DFT results

compound & symmetry & functional & calculated band gap [eV] \\
\hline
yttrium bismuth oxide Y3Bi5O12 & I-43m & DFT-r2SCAN & 3.25 \\
lithium strontium boride Li2Sr3B26 & Cmmm & DFT-HSE06 & 0.90 \\